Simulation summary

When Pb2GeSn (P3m1) is calculated with PBE, the atomic volume is 35 Å³ per atom. We ran MACE-MPA-0 (machine-learned potential) on the gallium scandium oxide GaScO$_{3}$ (#155) and found that its atomic volume is 11 Å³ per atom.